DFT results

MACE-MPA-0 (machine-learned potential) gives tetragonal Ni2TeO6 (#136) a lowest optical phonon at the zone centre (negative if imaginary) of 106.5 cm⁻¹.